Q: What does PBE0 give for Sn at the P position in P2 Pd3 S8 in P-3m1 (1 in 4)?
A: The calculated HOMO-LUMO energy gap ΔEHL is 0.000 eV.

Task: estimate the HSE06@PBE result for a neutral H interstitial defect in Mo1 O8 Pb2 W1 in I-4 (24-atom cell).
Answer: calculated HOMO-LUMO energy gap ΔEHL 1.882 eV, net spin magnetic moment per cell 1 μB and largest atomic spin magnetic moment 0.740 μB

Task: estimate the revPBE+D3(BJ) result for Sb at the Te position in Cd3 Se2 Te1 in P3m1 (1 in 4) (remark: doubtful: the moment doesn't fit the electron count, so bands are partly filled on this k-mesh).
Answer: calculated HOMO-LUMO energy gap ΔEHL 0.000 eV

Q: What does HSE03 give for P at the Si position (site 4 of 7) in Ge5 Si7 in P3m1 (1 in 21) (remark: doubtful: the step to a band edge, which was taken from another method's bands, may not hold here)?
A: The calculated HOMO-LUMO energy gap ΔEHL is 0.000 eV.